Crystal; System; Theory; Remark; 0 K dissociation energy [eV]
the gas-phase dissociation TaCl4(OCH2CF3)⁺ (rearranged) → TaCl4⁺ + OCH2CF3; -; ωB97M-V//ωB97X-D3(BJ); not checked against measurements; 1.25
bond scission of YCl⁺ in vacuum leading to separated Y⁺ and Cl; -; ωB97M-V//ωB97X-D3(BJ); "not checked against measurements; a ground state's spin is unsure; spin-contaminated"; 4.79
gas-phase dissociation MoO2(Me-amd)2⁻ (rearranged) → MoO(Me-amd)2 + O⁻; Me-amd: N,N'-dimethylacetamidinato; ωB97M-V//ωB97X-D3(BJ); not checked against measurements; 4.29
gas-phase dissociation Nb(NtBu)F⁺ → Nb(NtBu) + F⁺; -; ωB97M-V//ωB97X-D3(BJ); not checked against measurements; 16.66
gas-phase dissociation Nb(NtBu)Br⁺ → NbBr⁺ + NtBu; -; ωB97M-V//ωB97X-D3(BJ); not checked against measurements; 5.64
gas-phase elimination of atomic iodine from IrOI⁺ yielding IrO⁺; -; ωB97M-V//ωB97X-D3(BJ); "not checked against measurements; a ground state's spin is unsure; spin-contaminated"; 2.64
gas-phase dissociation Ni(CO)3(NMe3)⁺ → Ni(CO)2(NMe3) + CO⁺; -; ωB97M-V//ωB97X-D3(BJ); "not checked against measurements; the double hybrid and the other functionals disagree"; 8.65
gas-phase dissociation Ge(OH)(OiPr)⁻ → Ge(OH) + OiPr⁻; -; ωB97M-V//ωB97X-D3(BJ); not checked against measurements; 2.44